{"compound": "ErMg(111)/La₂SiO₅(010) stack", "method": "r2SCAN+rVV10", "shortest distance across [Å]": 2.16, "interface dipole [eV]": 0.77}